crystal & symmetry & method & result \\
\hline
B1 Ir2 Mg1 Rh1 & P4/mmm & r2SCAN meta-GGA & V_zz at the B nucleus 0.36 ×10²¹ V/m²; asymmetry parameter η of the B EFG tensor 0.00; size of the B NMR quadrupolar coupling C_Q 0.356 MHz; highest nuclear quadrupole resonance frequency of boron 0.178 MHz \\
C2 Cs1 O2 & C2/m & r2SCAN meta-GGA & V_zz at the O nucleus -12.9 ×10²¹ V/m²; asymmetry parameter η of the O EFG tensor 0.53; size of the O NMR quadrupolar coupling C_Q 8.01 MHz; highest nuclear quadrupole resonance frequency of oxygen 2.29 MHz \\